Simulation summary

crystal & symmetry & method & average distance between Hf and its 12 nearest neighbours [angstrom] & average distance between Zr and its 12 nearest neighbours [angstrom] \\
\hline
monoclinic Hf₂ZrZn₃Al₆ & C2/m, #12 & r2SCAN & 2.853 & 2.860 \\